DFT results

[r²SCAN] Au5Pt4 (space group I4/mmm, tetragonal): chroma C* = 7, lightness L* = 88, redness a* = 1, yellowness b* = 7, least plasma energy over polarisations = 5.44 eV, ratio of the second-greatest to the greatest of the three principal plasma energies = 1
[r²SCAN] Ir6Bi4O19 (space group I23, cubic): chroma C* = 11, lightness L* = 53, redness a* = -3, yellowness b* = -10, least plasma energy over polarisations = 0.87 eV, ratio of the second-greatest to the greatest of the three principal plasma energies = 0.93
[r²SCAN] Ti2Mn3Ge (space group P63/mmc): chroma C* = 2, lightness L* = 78, redness a* = 2, yellowness b* = 1, least plasma energy over polarisations = 1.87 eV, ratio of the second-greatest to the greatest of the three principal plasma energies = 0.71
[r²SCAN] pyrochlore bismuth ruthenate: chroma C* = 8, lightness L* = 53, redness a* = -4, yellowness b* = -7, least plasma energy over polarisations = 1.35 eV, ratio of the second-greatest to the greatest of the three principal plasma energies = 1
[r²SCAN] Mo3TiN4 (space group Pm-3m, cubic): chroma C* = 5, lightness L* = 89, redness a* = 0.00, yellowness b* = 5, least plasma energy over polarisations = 5.36 eV, ratio of the second-greatest to the greatest of the three principal plasma energies = 1
[r2SCAN+rVV10] AlMn3Nb2 (space group P63/mmc, hexagonal): chroma C* = 3, lightness L* = 80, redness a* = 2, yellowness b* = 2, least plasma energy over polarisations = 1.32 eV, ratio of the second-greatest to the greatest of the three principal plasma energies = 0.76
[r²SCAN] AuCo2Y5 (space group I4/mcm, tetragonal): chroma C* = 1, lightness L* = 78, redness a* = 1, yellowness b* = 0.0, least plasma energy over polarisations = 1.27 eV, ratio of the second-greatest to the greatest of the three principal plasma energies = 0.89
[r²SCAN] MnRh (space group Pm-3m): chroma C* = 3, lightness L* = 81, redness a* = 1, yellowness b* = 3, least plasma energy over polarisations = 3.50 eV, ratio of the second-greatest to the greatest of the three principal plasma energies = 1
[r²SCAN] MnZn8 (space group I4/mmm): chroma C* = 2, lightness L* = 91, redness a* = 0.00, yellowness b* = 2, least plasma energy over polarisations = 3.61 eV, ratio of the second-greatest to the greatest of the three principal plasma energies = 0.95
[r²SCAN] Rh6Ba5O18 (space group Im-3, cubic): chroma C* = 5, lightness L* = 49, redness a* = -2, yellowness b* = -4, least plasma energy over polarisations = 0.30 eV, ratio of the second-greatest to the greatest of the three principal plasma energies = 0.40
[r²SCAN] Fe2ThGe2 (space group I4/mmm, tetragonal): chroma C* = 5, lightness L* = 75.5, redness a* = 2, yellowness b* = 5, least plasma energy over polarisations = 1.56 eV, ratio of the second-greatest to the greatest of the three principal plasma energies = 0.82
[r²SCAN] β-pyrochlore Os2RbO6: chroma C* = 33, lightness L* = 59, redness a* = 32, yellowness b* = 9, share of sunlight that a flat surface absorbs = 55 %, transmittance of daylight through a film 10 nm thick = 74 %
[r²SCAN] FeSc3C4 (space group Immm, orthorhombic): chroma C* = 5, lightness L* = 72, redness a* = 1, yellowness b* = 5, least plasma energy over polarisations = 1.57 eV, ratio of the second-greatest to the greatest of the three principal plasma energies = 0.68
[r²SCAN] Al2Ir3Ti (space group P-3m1, trigonal): chroma C* = 2, lightness L* = 72, redness a* = 2, yellowness b* = -1, least plasma energy over polarisations = 1.31 eV, ratio of the second-greatest to the greatest of the three principal plasma energies = 0.96
[r²SCAN] Zr6N5 (space group C2/m): chroma C* = 6, lightness L* = 85, yellowness b* = 6, least plasma energy over polarisations = 3.11 eV, transmittance of daylight through a film 10 nm thick = 29 %, plasmonic quality −ε1/ε2 at 633 nm = 0.64